Simulation summary

Within HISS, the (010) Ca6SeTe5 surface (#12) (19.8 Å film) is found to have a calculated band gap of 2.43 eV.
The (001) surface of FeZn2 (Cmcm) (6.3 Å film) was studied in HISS, where its calculated band gap equals 0.00 eV.
Within optB88-vdW, a (001) thin film of MgTaGe (about 14 Å thick (on the ordered crystal's own axes)) is found to have a calculated band gap of 0.00 eV.
Within HSEsol, the (110) IrPtNi3Al5 surface (#99) (8.2 Å film) is found to have a calculated band gap of 0.00 eV.
Within LDA, the (001) Cs3H2F surface (#71) (19.6 Å film) is found to have a calculated band gap of 1.99 eV.
The (11-20) surface of CsLaTe2 (R-3m) (14.1 Å film) was studied in BEEF-vdW, where its calculated band gap equals 1.62 eV.
Within r²SCAN+SOC, Sc2BiTe (#12) is found to have a calculated band gap of 0.00 eV.
Within HSE06, the (110) surface of SrSbS2I (P21/m) (4.2 Å film) is found to have a calculated band gap of 3.08 eV.
A (100) thin film of La3GeN (about 10 Å thick (on the ordered crystal's own axes), with Lu for the outermost La) was studied in HSE06, where its calculated band gap equals 0.00 eV.
Within SOGGA, the (10-10) Cu2SnBi surface (#164) (7.3 Å film) is found to have a calculated band gap of 0.00 eV.
Within LAK, LaPd (P21/m) is found to have a calculated band gap of 0.00 eV.
Within PBEsol, a (0001) thin film of Mg3YSc3 (about 13 Å thick (on the ordered crystal's own axes), with In for the outermost Mg) is found to have a calculated band gap of 0.00 eV.
the (010) Mn2Fe3Pd surface (#12) (5.3 Å film) was studied in PBEsol (remark: doubtful), where its calculated band gap equals 0.00 eV.
the (0001) WNi3 surface (#194) (8.4 Å film) was studied in PBEsol, where its calculated band gap equals 0.00 eV.
Within PBEsol, HfZr3N4O2 (#38) (remark: doubtful: it relaxed to a cell whose proportions differ from the given one's by over 8%) is found to have a calculated band gap of 1.58 eV.
Within PBEsol, the (100) surface of Sc2Pt5Zn (Pbam) (8.3 Å film) is found to have a calculated band gap of 0.00 eV.
HgZnSe2 (#122) was studied in HSE06, where its calculated band gap equals 0.94 eV.
InAl4AsSb2P2 (Imm2) was studied in r²SCANh, where its calculated band gap equals 1.57 eV.
Within HSE06, the (001) surface of Li3Ba2NbN4 (C2/c) (4.8 Å film) is found to have a calculated band gap of 1.95 eV.
VRuCoGa (#216) was studied in r²SCAN, where its calculated band gap equals 0.00 eV.
The (100) surface of YbNi2B2C (I4/mmm) (3.5 Å film) was studied in HSE06, where its calculated band gap equals 0.00 eV. In experiments on bulk YbNi2B2C (I4/mmm), the band gap is 0 eV (a metal, no gap).
Within LDA, ScAuGa (Pnma) is found to have a calculated band gap of 0.00 eV.
Within HSE06, a (11-20) thin film of NaTiS2 (about 10 Å thick) is found to have a calculated band gap of 0.00 eV.
Cs4NiO4 (C2/m) was studied in optPBE-vdW, where its calculated band gap equals 0.00 eV.
Within HSE12, the (100) HfNb2Sn surface (#11) (12.7 Å film) is found to have a calculated band gap of 0.00 eV.
the (11-20) RuIr surface (#187) (5.4 Å film) was studied in HSE12s, where its calculated band gap equals 0.00 eV.
the (110) Y5Pd4Ga surface (#123) (9.8 Å film) was studied in r²SCAN, where its calculated band gap equals 0.00 eV.
Within PBEsol, Ti6CuSe2 (#189) is found to have a calculated band gap of 0.00 eV.
The (110) surface of NbVMo2 (Fm-3m) (8.8 Å film) was studied in HSE06, where its calculated band gap equals 0.00 eV.
Within r²SCAN, the (100) WMo surface (#129) (11.1 Å film) is found to have a calculated band gap of 0.00 eV.
Nb6Mo5Rh (#71) was studied in HSE06, where its calculated band gap equals 0.00 eV.
Within HISS, Ta5Mo3 (#12) is found to have a calculated band gap of 0.00 eV.